{"compound": "Ru4Zn2GaGe", "space_group": "P4/mmm, tetragonal", "system": "substitutional Si impurity at the Ge site, 1 in every 4 substituted", "method": "PET-OMAD-S (machine-learned potential)", "ΔE_sub [eV]": -0.8}
{"compound": "copper cadmium tin sulfide", "space_group": "Pmn2_1, orthorhombic", "system": "substitutional Bi impurity at the Cd site, 1 in every 4 substituted", "method": "r²SCAN", "ΔE_sub [eV]": 2.3}
{"compound": "tantalum arsenide", "space_group": "I4_1md, tetragonal", "system": "substitutional Nb impurity at the Ta site, 1 in every 18 substituted", "method": "GGA-PBEsol", "ΔE_sub [eV]": -0.3}
{"compound": "IrSn", "space_group": "P-3m1", "system": "Si substituting for Sn, 1 in 18", "method": "r²SCAN", "ΔE_sub [eV]": -0.8}
{"compound": "MgCu2In", "space_group": "P63/mmc", "system": "Au substituting for Cu, 1 in 12", "method": "r²SCAN", "ΔE_sub [eV]": -0.7}
{"compound": "Ti3VC2", "space_group": "P6_3/mmc, hexagonal", "system": "substitutional W impurity at the vanadium site, 1 in every 8 substituted", "method": "r²SCAN", "remark": "doubtful", "ΔE_sub [eV]": -1.5}
{"compound": "SrPtAgGa2", "space_group": "Cmme", "system": "Au substituting for Ag, 1 in 6", "method": "HSE", "remark": "doubtful: it includes the strain energy of another functional's geometry", "ΔE_sub [eV]": -0.7}
{"compound": "WTiO4", "space_group": "Pmc2_1, orthorhombic", "system": "substitutional N impurity at the O site (next to 2 W), 1 in every 16 substituted", "method": "GGA-PBEsol", "ΔE_sub [eV]": 1.6}
{"compound": "CoPt5", "space_group": "P-62m", "system": "Au substituting for Pt (next to 2 Co and 10 Pt), 1 in 30", "method": "r²SCAN", "ΔE_sub [eV]": 0.3}
{"compound": "ScInGa2O6", "space_group": "Cm, monoclinic", "system": "substitutional N impurity at the O site (next to 3 Ga), 1 in every 18 substituted", "method": "GGA-PBEsol", "ΔE_sub [eV]": 4.5}
{"compound": "In2Al3As4Sb", "space_group": "I-4m2", "system": "Te substituting for As (site 2 of 2), 1 in 12", "method": "GGA-PBEsol", "ΔE_sub [eV]": 0.9}
{"compound": "Mg5Zn2In", "space_group": "Fmmm, orthorhombic", "system": "substitutional Au impurity at the In site, 1 in every 4 substituted", "method": "r2SCAN+SOC", "ΔE_sub [eV]": -1.3}
{"compound": "NaBe4As3", "space_group": "P4/mmm, tetragonal", "system": "substitutional Hg impurity at the Na site, 1 in every 8 substituted", "method": "r²SCAN", "ΔE_sub [eV]": 2.2}
{"compound": "ordered Sn0.5Ge0.5O2", "space_group": "Cmmm, orthorhombic", "system": "substitutional B impurity at the Ge site, 1 in every 8 substituted", "method": "HSE", "remark": "doubtful: it includes the strain energy of another functional's geometry", "ΔE_sub [eV]": 3.0}
{"compound": "NbMnPd2", "space_group": "P4/mmm, tetragonal", "system": "substitutional vanadium impurity at the Nb site, 1 in every 8 substituted", "method": "GGA-PBEsol", "remark": "doubtful", "ΔE_sub [eV]": 0.1}
{"compound": "WC-type molybdenum monocarbide", "system": "substitutional Sb impurity at the Mo site, 1 in every 18 substituted", "method": "MACE-MPA-0 (machine-learned potential)", "ΔE_sub [eV]": 5.0}
{"compound": "ScTi5Co6", "space_group": "C2/m, monoclinic", "system": "substitutional Zr impurity at the Ti site (site 2 of 3), 1 in every 10 substituted", "method": "GGA-PBEsol", "ΔE_sub [eV]": 0.4}
{"compound": "Sn2S3Te", "system": "Nb substituting for Sn (next to 4 S and 2 Te) in a sheet, 1 in 12", "method": "HSE", "remark": "doubtful: it includes the strain energy of another functional's geometry", "ΔE_sub [eV]": -1.0}
{"compound": "NbNiAl2", "space_group": "P4/mmm, tetragonal", "system": "substitutional Si impurity at the Al site, 1 in every 16 substituted", "method": "r²SCAN", "ΔE_sub [eV]": 0.3}
{"compound": "Ti3O4", "space_group": "I4/mmm, tetragonal", "system": "substitutional F impurity at the O site (4-fold site), 1 in every 20 substituted", "method": "SevenNet-0 (machine-learned potential)", "ΔE_sub [eV]": 0.5}
{"compound": "La438", "space_group": "Fmmm, orthorhombic", "system": "substitutional Al impurity at the Ni site (site 1 of 2), 1 in every 6 substituted", "method": "r²SCAN", "remark": "doubtful: the cells may be in different spin or electronic states, so their differences needn't come from the stated change", "ΔE_sub [eV]": -3.5}
{"compound": "YIr4B4", "space_group": "P4_2/n, tetragonal", "system": "substitutional C impurity at the B site, 1 in every 16 substituted", "method": "HSE", "remark": "doubtful: it includes the strain energy of another functional's geometry", "ΔE_sub [eV]": 2.4}
{"compound": "MgRu2Ge2", "space_group": "I4/mmm, tetragonal", "system": "substitutional Ag impurity at the Ru site, 1 in every 10 substituted", "method": "r2SCAN+rVV10", "remark": "doubtful: it includes the strain energy of another functional's geometry", "ΔE_sub [eV]": 1.0}
{"compound": "Au3Sb2", "space_group": "Ibam, orthorhombic", "system": "substitutional As impurity at the Sb site, 1 in every 12 substituted", "method": "SOGGA11", "remark": "doubtful: it includes the strain energy of another functional's geometry", "ΔE_sub [eV]": 0.5}
{"compound": "aluminum arsenate", "space_group": "Cmmm, orthorhombic", "system": "substitutional Cl impurity at the O site (next to 2 Al and 1 As), 1 in every 32 substituted", "method": "r²SCAN", "ΔE_sub [eV]": 6.1}
{"compound": "Ag3AuSe2", "space_group": "I4_132, cubic", "system": "substitutional Hg impurity at the Au site, 1 in every 4 substituted", "method": "mBEEF", "remark": "doubtful: it includes the strain energy of another functional's geometry", "ΔE_sub [eV]": 0.9}
{"compound": "Cu3AsS4", "space_group": "I-42m", "system": "Te substituting for Cu (site 1 of 2), 1 in 12", "method": "PET-OMat-S (machine-learned potential)", "ΔE_sub [eV]": 2.0}
{"compound": "Pd2P2O7", "space_group": "C2/c", "system": "Ga substituting for Pd (site 2 of 2), 1 in 8", "method": "HSE", "ΔE_sub [eV]": -2.2}
{"compound": "La4Ge2As", "space_group": "I-42d", "system": "Bi substituting for As, 1 in 4", "method": "HSE", "ΔE_sub [eV]": 1.1}
{"compound": "CrSnO2", "space_group": "P63/mmc", "system": "Al substituting for Cr, 1 in 8", "method": "vdW-DF2", "remark": "doubtful: it includes the strain energy of another functional's geometry", "ΔE_sub [eV]": -2.4}
{"compound": "SrAu2ZnSn", "space_group": "I-4m2, tetragonal", "system": "substitutional Al impurity at the Zn site, 1 in every 5 substituted", "method": "vdW-DF2", "remark": "doubtful: it includes the strain energy of another functional's geometry", "ΔE_sub [eV]": -0.2}
{"compound": "kyanite (Al2SiO5)", "space_group": "P-1, triclinic", "system": "substitutional Ag impurity at the Al site (site 4 of 4), 1 in every 8 substituted", "method": "r2SCAN+rVV10", "ΔE_sub [eV]": 9.9}